{"formula": "La2TeI2", "sg": "P-3m1, No. 164", "xc": "HSE06", "calculated band gap Eg [eV]": 0.00}